Computed values

Formula  Case  Theory  Remark  lg(r_net / s⁻¹) per site, competing pathways excluded, T = 150 °C  lg(r_net / s⁻¹) per site, competing pathways excluded, T = 250 °C  lg(r_net / s⁻¹) per site, competing pathways excluded, T = 350 °C
amorphous Si3N4 with 4.3 NH2 and 4.3 NH per nm²  reaction N-H* + HfCl4 → N-HfCl3* + HCl at a full inhibitor layer of 1,2,4-triazole (bound by triazole + NH2* → C2H2N3* + NH3; 3.4 per nm²), 1.16 nm² cell, gas at 10 Pa  transition-state theory on HSE06-D3(BJ)//r²SCAN+rVV10  not checked against measurements; its edge-sharing tetrahedra may be unusually reactive; one patch of a glass that a learned potential made; the slab has a lower form; with estimated vibrations  -9.8  -5.5  -3.6